Simulation summary

* Pt2PdCaO6 (Cmmm): r2SCAN energy offset between the first and second valence bands 0.31 eV